Within DFT-r2SCAN, Ba3Ru2O9 (space group R-3c) is found to have an avg. Bader charge (Ba) of 1.64 e, an avg. Bader charge (Ru) of 2.15 e and an avg. Bader charge (O) of -1.03 e.
Within r2SCAN+rVV10, ordered RbK0.5Li0.5Te (space group Ibam) is found to have a CBM effective mass of 0.28 m0.